Simulation summary

Task: estimate the r2SCAN+rVV10 result for the (110) surface of C10H12MnN2O6 in C2/c (ending in H (out of NH2) over H (out of CH), H (out of OH), C (out of C2H), C, H, H, CH (out of C2H), O (out of OH), C (out of CH), NH (out of NH2) and CO).
Answer: E_surf 0.20 J/m2

Task: estimate the DFT-r2SCAN result for the (110) surface of TmNi4Cd in F-43m (ending in half a plane of Ni over TmNi2Cd).
Answer: E_surf 1.98 J/m2

Task: estimate the r2SCAN+rVV10 result for the (010) face of CuHg2AlTe4 in Pmn2_1 (terminated by Hg2Te2 over CuAlTe2).
Answer: E_surf 0.27 J/m2

Q: What does DFT-r2SCAN give for the (001) surface of GdNiAl2 in Cmcm (ending in Al over GdNi)?
A: The E_surf is 1.76 J/m2.

Task: estimate the DFT-r2SCAN result for the (20-1) face of Ca2AuSi2 in C2/m (terminated by Si over Ca).
Answer: E_surf 0.79 J/m2

Q: What does DFT-r2SCAN give for the (010) face of La2NiRhZn4 in Amm2 (terminated by La2NiRhZn4 over La2NiRhZn4)?
A: The E_surf is 1.22 J/m2.

Task: estimate the DFT-r2SCAN result for the (10-12) surface of CaCuSb in P63/mmc (ending in CuSb over 2 Ca).
Answer: E_surf 0.79 J/m2

Task: estimate the DFT-r2SCAN result for the (102) face of tetragonal Cu3AsS4 (terminated by Cu3AsS4 over Cu3AsS4).
Answer: E_surf 0.35 J/m2

Q: What does DFT-r2SCAN give for the (110) face of Pd2RhTe4 in C2/m (terminated by Te over Pd)?
A: The E_surf is 0.43 J/m2.

Q: What does DFT-r2SCAN give for the (010) face of Ba3Ag in Cmcm (terminated by Ba over 2 Ba)?
A: The E_surf is 0.28 J/m2.

Q: What does r2SCAN+rVV10 give for the (001) face of La2NiBi in Pnma (terminated by La over Bi)?
A: The E_surf is 0.96 J/m2.

Q: What does DFT-r2SCAN give for the (001) face of La4IrPtAu2 in P2/m (terminated by a half-occupied layer of Au over 2 La)?
A: The E_surf is 0.80 J/m2.

Task: estimate the DFT-r2SCAN result for the (010) face of Cr2B3 in Cmcm (terminated by Cr over B).
Answer: E_surf 3.09 J/m2

Task: estimate the DFT-r2SCAN result for the (11-20) face of Ca2YSbO6 in R-3 (terminated by O over O and O).
Answer: E_surf 1.28 J/m2

Task: estimate the DFT-r2SCAN result for the (10-10) face of Cu2GaAlO4 in P-3m1 (terminated by CuO2 over GaAl).
Answer: E_surf 0.97 J/m2

Task: estimate the r2SCAN+rVV10 result for the (0001) face of PtSe2 (platinum diselenide) in R-3m (terminated by Se over Pt, Se and Se).
Answer: E_surf 0.18 J/m2

Task: estimate the DFT-r2SCAN result for the (010) face of Y3AlO6 in Cmc2_1 (terminated by 2 O over O).
Answer: E_surf 1.93 J/m2

Task: estimate the DFT-r2SCAN result for the (100) face of Pd5TlAs in P4/mmm (terminated by a half-occupied layer of Pd2Tl over Pd3As).
Answer: E_surf 1.28 J/m2

Task: estimate the DFT-r2SCAN result for the (10-10) surface of Dy3CuGeS7 in P63 (ending in S over S and Dy).
Answer: E_surf 0.68 J/m2

Q: What does DFT-r2SCAN give for the (100) face of BiInO3 (bismuth indate) in Pnma (terminated by 2 O over BiO)?
A: The E_surf is 0.86 J/m2.

Task: estimate the DFT-r2SCAN result for the (001) face of Mg2Ta2O7 in P-1 (terminated by O over O and Ta).
Answer: E_surf 1.25 J/m2

Task: estimate the r2SCAN+rVV10 result for the (10-10) face of NiSc7Br12 in R-3 (terminated by Br over Br, Br, Sc, Br, Sc, Br, ScBr and NiSc).
Answer: E_surf 0.32 J/m2

Task: estimate the DFT-r2SCAN result for the (110) surface of W3P in I-42m (ending in W over 2 W).
Answer: E_surf 1.76 J/m2

Q: What does r2SCAN+U give for the (100) face of Co2Mn3O8 in Pmn2_1 (terminated by O over O (out of MnO), Mn (out of MnO) and Co2MnO4)?
A: The E_surf is 1.83 J/m2.

Q: What does r2SCAN+rVV10 give for the (010) face of BaZnAl in Cmcm (terminated by Ba over Zn)?
A: The E_surf is 0.22 J/m2.

Task: estimate the DFT-r2SCAN result for the (001) face of Y2Mn2Si2C in C2/m (terminated by Si over Y).
Answer: E_surf 1.31 J/m2

Q: What does DFT-r2SCAN give for the (11-1) face of BaGe2F6 in C2/c (terminated by F over Ge (out of GeF), F (out of GeF), F and Ge)?
A: The E_surf is 0.29 J/m2.

Q: What does DFT-r2SCAN give for the (001) face of MoPt3Si4 in Pnma (terminated by Si over Pt)?
A: The E_surf is 1.76 J/m2.

Task: estimate the DFT-r2SCAN result for the (114) face of CuGa3P2Se2 in P-4m2 (terminated by CuGa3P2Se2 over CuGa3P2Se2).
Answer: E_surf 0.66 J/m2

Task: estimate the DFT-r2SCAN result for the (101) surface of Ag3Sn in I4/mmm (ending in half a plane of Sn over Ag).
Answer: E_surf 0.81 J/m2

Task: estimate the DFT-r2SCAN result for the (012) face of SrAg2BiF8 in P-1 (terminated by F over F, F and F).
Answer: E_surf 0.28 J/m2

Task: estimate the DFT-r2SCAN result for the (100) face of monteponite (cadmium oxide) (terminated by CdO over CdO).
Answer: E_surf 0.77 J/m2
When CdO (Fm-3m) is measured, the mean surface energy is 0.5 J/m² (rough surface enthalpy from heat of dissolution of powder, heat of solution calorimetry).